Crystal; System; Functional; Remark; q (E_VBM ≤ EF ≤ E_CBM, Si₀.₂₅Ge₀.₇₅) [e]
an O vacancy near the interface of SiO2 on relaxed Si0.25Ge0.75(001); 5.4 Å into the amorphous SiO2 from interface 1, at a site bonded to 2 Si; DFT-HSE06; "one site in one model; shallow levels aren't counted"; 0.00